Simulation summary

With r2SCAN meta-GGA, we obtain for the monoclinic PbSn$_{5}$Se$_{6}$(010) surface (C2/m) (6.3 Å slab) a work function of 4.32 eV.

Calculations on the rhombohedral FeCo$_{2}$Ni$_{2}$(11-20) surface (R3m) (6.1 Å slab) with DFT-LDA yield a work function of 4.36 eV.

With r²SCAN-L, we obtain for the rhombohedral V$_{4}$Cr(10-11) surface (R-3m) (13.8 Å slab) a work function of 3.73 eV.

With v2-sregTM, we obtain for the trigonal TiV$_{3}$C$_{2}$P$_{2}$(11-20) surface (P3m1) (4.6 Å slab) a work function of 4.46 eV.

With DFT (PBEsol), we obtain for the tetragonal MnCo$_{5}$Zn$_{2}$(100) surface (I4/mmm) (6.0 Å slab) a work function of 4.97 eV.

Calculations on the (101) surface of Zr4CoAg (P4/mcc) (4.1 Å film) with DFT (PBEsol) yield a work function of 3.71 eV.

Calculations on the (010) surface of PtNi4CuAl4 (Amm2) (3.8 Å film) with r2SCAN meta-GGA yield a work function of 4.67 eV.

Calculations on the tetragonal RaMnSbF(101) surface (P4/nmm) (8.2 Å slab) with r2SCAN meta-GGA (remark: not the ground state; doubtful) yield a work function of 1.88 eV.

Calculations on a (100) thin film of SrScHfPt$_{2}$ (ca. 9 Å thick) with DFT (PBEsol) yield a work function of 3.48 eV.

Calculations on the (10-10) surface of CoNiAs (P-62m) (20.8 Å film) with AM05 yield a work function of 4.50 eV.

With HISS+SOC, we obtain for the orthorhombic Au$_{2}$ZnAl$_{2}$(010) surface (Pmmn) (8.7 Å slab) a work function of 4.53 eV.

With r2SCAN meta-GGA, we obtain for the monoclinic YbH$_{2}$O$_{2}$Cl(010) surface (P2$_{1}$/m) (5.3 Å slab) a work function of 7.06 eV.

Calculations on the hexagonal Ir$_{5}$Co(10-10) surface (P-62m) (8.1 Å slab) with r2SCAN meta-GGA (remark: not the ground state; doubtful) yield a work function of 4.97 eV.

Calculations on the (101) surface of Ta4IrCo (P4/mcc) (9.8 Å film) with optB86b-vdW yield a work function of 4.60 eV.

Calculations on the tetragonal MgZr$_{3}$Co$_{2}$(110) surface (P4/mmm) (6.5 Å slab) with DFT (PBEsol) yield a work function of 3.76 eV.

Calculations on the monoclinic Hf$_{3}$Zr$_{2}$N$_{4}$(110) surface (C2/m) (12.1 Å slab) with vdW-DF-C09 yield a work function of 3.14 eV.

Calculations on the cubic MoCo$_{2}$Al(110) surface (Fm-3m) (8.2 Å slab) with HSE06 hybrid DFT (remark: doubtful) yield a work function of 4.97 eV.

Calculations on a (110) thin film of TaNbSi (t$_{film}$ ≈ 9 Å, surface ∥ parent {112}_tet, W replacing the outermost Ta) with DFT (PBEsol) yield a work function of 4.16 eV.

Calculations on the monoclinic LaRuSi$_{2}$(010) surface (P2$_{1}$/m) (4.1 Å slab) with HSE06 hybrid DFT yield a work function of 3.39 eV.

With HISS, we obtain for the tetragonal Ba$_{2}$La$_{4}$As$_{3}$N$_{2}$(101) surface (I4/mmm) (9.5 Å slab) a work function of 2.25 eV.

Calculations on the tetragonal V$_{5}$Sb$_{4}$(110) surface (I4/m) (13.8 Å slab) with r²SCAN+D3(BJ)+SOC yield a work function of 4.42 eV.

With DFT (PBEsol), we obtain for the tetragonal Ti$_{3}$WCo$_{2}$(101) surface (P4/mmm) (11.5 Å slab) a work function of 4.14 eV.

With r2SCAN meta-GGA, we obtain for the tetragonal Hf$_{2}$Zn$_{2}$Ga(100) surface (P4/mbm) (12.8 Å slab) a work function of 3.74 eV.

With v2-sregTM, we obtain for the tetragonal Y$_{2}$AuSi$_{2}$(100) surface (P4/mbm) (10.2 Å slab) a work function of 3.14 eV.

Calculations on the tetragonal Rh$_{5}$Cu(101) surface (P4/mmm) (7.8 Å slab) with r2SCAN meta-GGA yield a work function of 4.61 eV.

Calculations on a (110) thin film of Ca$_{2}$PdAu (~10 Å thick, outermost Ca replaced by Sc) with r2SCAN meta-GGA yield a work function of 3.46 eV.

With DFT (PBEsol), we obtain for the monoclinic Pd$_{4}$AgSn(100) surface (C2/m) (8.4 Å slab) a work function of 4.57 eV.

With DFT (PBEsol), we obtain for the (100) surface of Al2BP2As (I-4m2) (7.3 Å film) a work function of 4.89 eV.

Calculations on a (111) film of Mn3Sb (about 9 Å thick) with DFT-LDA yield a work function of 4.61 eV.

With r2SCAN meta-GGA, we obtain for the hexagonal SrRh$_{2}$(10-10) surface (P6$_{3}$/mmc) (14.0 Å slab) a work function of 2.53 eV.

Calculations on the MnP-type nickel monosilicide(001) surface (Pnma) (11.0 Å slab) with r2SCAN meta-GGA yield a work function of 4.50 eV. In experiments on NiSi (Pnma), the work function is 4.84 eV.

Calculations on the (10-10) surface of YNb2B6 (P6/mmm) (9.4 Å film) with HISS yield a work function of 5.24 eV.